Calculated properties

compound & space group & system & theory & result \\
\hline
RuAl (ruthenium monoaluminide) & Pm$\bar{3}$m, No. 221 & Cr-for-Al substitution (Cr$_\text{Al}$) & r2SCAN & Bader charge of Cr 0.88 e; magnetic moment of Cr 0 μB; shortest Cr-Ru distance 2.54 Å; shortest Cr-Al distance 3.00 Å \\
MoSi$_{2}$ (moly disilicide) & I4/mmm, No. 139 & Cr diffusion via vacancies, Mo-site substitutional–vacancy pair, vacancy also on the Mo site & r2SCAN & Bader charge of Cr (in the lowest state) 0.43 e; magnetic moment of Cr (in the lowest state) 0 μB; relaxation volume (in the lowest state) -7.8 Å³; shortest Cr-Si distance (in the lowest state) 2.53 Å; shortest Cr-Mo distance (in the lowest state) 3.19 Å \\
Ta$_{4}$N$_{5}$ & I4/m, No. 87 & Cr interstitial (Cr$_\text{i}$) & r2SCAN & Bader charge of Cr 1.49 e; magnetic moment of Cr 2.23 μB; relaxation volume 3.9 Å³; shortest Cr-N distance 2.10 Å \\